DFT results

Crystal, Space group, System, Functional, Remark, Highest phonon wavenumber at q = 0 (without LO–TO splitting) [cm^-1]
monoclinic ordered Ge0.75Si0.25, P21/m, biaxially strained by +2% in the (001) plane, PBEsol, without LO-TO splitting, 443
rhombohedral TlUF6, R-3, -, SevenNet-0 (machine-learned potential), without LO-TO splitting, 551
monoclinic C5H4F2OS2, C2/c, -, HSE06+D3(BJ), without LO-TO splitting, 3186
Ti8Pt, I4/mmm, -, SevenNet-0 (machine-learned potential), doubtful: it relaxed to a cell whose proportions differ from the given one's by over 8%; without LO-TO splitting, 197
monoclinic Zr2NiGeSi, C2/m, -, SevenNet-l3i5 (machine-learned potential), without LO-TO splitting, 387
orthorhombic PtIrNi2Al4, Amm2, -, MACE-MPA-0 (machine-learned potential), without LO-TO splitting, 366
triclinic ordered AgZnAl0.5Ga0.5Te3, P1, -, PBEsol, without LO-TO splitting, 321
monoclinic Au3Ag7, C2/m, -, PBEsol, without LO-TO splitting, 171
hexagonal YRu2Li3, P6/mmm, -, PBEsol, without LO-TO splitting, 617
tetragonal Zr5Zn4Al, P4/mmm, -, PET-MAD-S 1.6 (machine-learned potential), without LO-TO splitting, 309
monoclinic C8H18N2O4, C2/m, pressure: 1 GPa, PET-OMat-S+D3(BJ) (machine-learned potential), without LO-TO splitting, 3083
cubic TaCoPtAl, F-43m, -, EAM (force field), without LO-TO splitting, 228
rhombohedral Ti2RhAl2, R3m, -, SevenNet-0 (machine-learned potential), without LO-TO splitting, 373
orthorhombic TaNb2VN4, Pmm2, pressure: 9 GPa, r²SCAN, without LO-TO splitting, 688
tetragonal Mg2Sc2Au, I4/mmm, -, PBEsol, without LO-TO splitting, 259
orthorhombic Zr3Ir4Ge4, Immm, -, PET-OMat-S (machine-learned potential), without LO-TO splitting, 292
AsGaO2S, P4mm, -, r²SCAN, without LO-TO splitting, 607
Cd5Hg2Se7, R3m, -, SevenNet-l3i5 (machine-learned potential), without LO-TO splitting, 180
hexagonal Ni2AgCu2In, P-6m2, -, SevenNet-l3i5 (machine-learned potential), without LO-TO splitting, 223
tetragonal Hf5Ru4Co, P4/mmm, -, MACE-MPA-0 (machine-learned potential), without LO-TO splitting, 204
hexagonal BaIn2, P6/mmm, -, PBEsol, without LO-TO splitting, 144
tetragonal MnAuIn, I4mm, -, PET-OMat-S (machine-learned potential), without LO-TO splitting, 180
hexagonal BaPdO3, P63/mmc, -, PBEsol, without LO-TO splitting, 594
monoclinic Ba4CoAu, C2/m, -, PBEsol, without LO-TO splitting, 101
hexagonal NbMnIn, P63/mmc, -, MACE-MPA-0 (machine-learned potential), without LO-TO splitting, 198
orthorhombic NbVO4, Pmn21, -, PBEsol, without LO-TO splitting, 673
trigonal Al4NP2As, P3m1, -, PET-MAD-S 1.6 (machine-learned potential), without LO-TO splitting, 721
cubic Pb2HfNbO6, Fm-3m, -, PBEsol, without LO-TO splitting, 796
Ni3AgInBi, P-6m2, -, PET-OMat-S (machine-learned potential), without LO-TO splitting, 189
cubic LaAu5, F-43m, -, SevenNet-0 (machine-learned potential), without LO-TO splitting, 182
tetragonal LaPd2Al2, P4/nmm, -, PBEsol, without LO-TO splitting, 307
trigonal Ti3MoCu2, P-3m1, -, EAM (force field), without LO-TO splitting, 273